DFT results

At the r2SCAN+rVV10 level, BH6N [#36] shows a ρ_calc of 0.86 g/cm^3, an E_hull (compound itself excluded from the hull) of 47 meV atom⁻¹ and a cohesive energy of the solid of 3.45 eV per atom. Measurements on BH6N (tetragonal (high-temperature), I4mm) find a density of 0.74 g/cm³ (from X-ray cell).
According to r2SCAN+U, Cs4Fe2O5 [C2/c] has a ρ_calc of 4.83 g/cm^3 and an E_hull (compound itself excluded from the hull) of -7 meV atom⁻¹.
According to rev-vdW-DF2, 1T-PtS2 has a ρ_calc of 7.86 g/cm^3 and an E_hull (compound itself excluded from the hull) of -103 meV atom⁻¹. In experiments on it, the density is 7.66 g/cm³ (hexagonal, powder).
According to r²SCAN, B1 CTa (spin-restricted) has a ρ_calc of 14.43 g/cm^3, a cohesive energy of the solid of 8.47 eV per atom and a density of states at the Fermi level of 0.299 per eV per atom. In the lab, CTa (Fm-3m) shows a density of 14.48 g/cm³ (theoretical density) and a cohesive energy of 391 kcal/mol.
At the r²SCAN level, LuZr2N3 [P-3m1] shows a ρ_calc of 8.93 g/cm^3, an E_hull (compound itself excluded from the hull) of 4 meV atom⁻¹, a cohesive energy of the solid of 7.01 eV per atom and a density of states at the Fermi level of 0.25 per eV per atom.
According to r²SCAN, O4WZn [#13] has a ρ_calc of 7.91 g/cm^3, an E_hull (compound itself excluded from the hull) of -53 meV atom⁻¹ and a cohesive energy of the solid of 5.61 eV per atom. In experiments on it, the density is 7.872 g/cm³ (sanmartinite (wolframite type), 298 K, X-ray density, X-ray diffraction).
At the r2SCAN+rVV10 level, Cu2GeHgS2Te2 [#5] shows a ρ_calc of 6.33 g/cm^3, an E_hull (compound itself excluded from the hull) of 55 meV atom⁻¹ and a cohesive energy of the solid of 3.26 eV per atom.
At the r²SCAN level, Sm2PtO4 [Cmce] shows a ρ_calc of 9.43 g/cm^3 and an E_hull (compound itself excluded from the hull) of 21 meV atom⁻¹.
According to r²SCAN, MgBeTe2 [I-42d] has a ρ_calc of 4.31 g/cm^3, an E_hull (compound itself excluded from the hull) of 38 meV atom⁻¹ and a cohesive energy of the solid of 3.24 eV per atom.
According to r²SCAN, Fe2NiSe4 [#12] has a ρ_calc of 6.32 g/cm^3 and a cohesive energy of the solid of 3.74 eV per atom.
According to B3LYP, In8MnO28Si7 [#8] has a ρ_calc of 4.93 g/cm^3 and an E_hull (compound itself excluded from the hull) of 28 meV atom⁻¹.
At the r2SCAN+rVV10 level, TiSnO4 [Cmmm] shows a ρ_calc of 5.71 g/cm^3, an E_hull (compound itself excluded from the hull) of 22 meV atom⁻¹ and a cohesive energy of the solid of 5.94 eV per atom.